Calculations on zirconia (ZrO₂) (space group Pca2₁) (polar orthorhombic cell, lattice parameters b < c < a, [100] uniaxial tension, remaining stresses fully relaxed) with r2SCAN yield a true tensile stress at 1% strain of 2.85 GPa, a true tensile stress at 2.5% strain of 6.56 GPa, a true tensile stress at 3.8% strain of 8.88 GPa, a true tensile stress at 4.4% strain of 9.52 GPa, a true tensile stress at 5% strain of 9.79 GPa and a true tensile stress at 5.3% strain of 9.61 GPa.